With transition-state theory on rev-vdW-DF2//r2SCAN+rVV10, we obtain for the etch step F2(g) → F (on a further Si) + F (on its neighbour Si and a further Si), with the surface's Si-Si parted (the first reaction of F2 near the Si-Si back bond of (*Si)3SiF) on Si(111) capped by a monolayer of F, one on each topmost Si (cell area 1.15 nm²) (remark: r2SCAN+rVV10 missed its lab check on barriers; another bond may react more easily) a log10 of the reaction rate per free site (s⁻¹) from the gas at 1 Torr and 25 °C of 0.2, a log10 of the reaction rate per free site (s⁻¹) from the gas at 1 Torr and 250 °C of 1.5 and a log10 of the reaction rate per free site (s⁻¹) from the gas at 1 Torr and 600 °C of 2.4. Calculations on the reaction O-Sn(NMe2)3* + H2O → O-Sn(NMe2)2(OH)* + HNMe2 (co-reactant's ligand exchange; following O-H* + Sn(NMe2)4 → O-Sn(NMe2)3* + HNMe2; the grafted Sn is bonded to one O of the surface) on α-cristobalite SiO2(101) with 4.9 single silanols per nm² (1.63 nm² cell) with transition-state theory on ωB97M-V//r2SCAN+rVV10 with a CCSD(T) cluster correction (remark: r2SCAN+rVV10 missed its lab check on barriers; a barrierless path may exist; a lower path may exist; the products lie above the transition state) yield a log10 of the reaction rate per free site in s⁻¹ from the gas at 1 Torr and 200 °C of 4.5, a log10 of the reaction rate per free site in s⁻¹ from the gas at 1 Torr and 300 °C of 4.0, a log10 of the reaction rate per free site in s⁻¹ from the gas at 1 Torr and 400 °C of 3.6, a log10(k/s⁻¹) from the adsorbed state at 100 °C of 7.2, a log10(k/s⁻¹) from the adsorbed state at 200 °C of 8.2 and a log10(k/s⁻¹) from the adsorbed state at 300 °C of 8.8.